Computed values

| Crystal | System | Functional | Remark | Fermi contact term of the ¹¹⁹Sn hyperfine interaction [MHz] | Anisotropic ¹¹⁹Sn hyperfine coupling constant b (A∥ = a + 2b) [MHz] |
|---|---|---|---|---|---|
| tetragonal rutile tin dioxide | substitutional In impurity at the Sn site neighboring an interstitial H atom (In_Sn–H_i), charge +1, spin 1/2, about C1 symmetry, nucleus: Sn with 6 O at 2.00 to 2.17 Å, 2.17 Å from the atom with the most spin | DD-PBE0 on HSE06 geometries | the isotropic part lacks core polarization | 110 | 4.51 |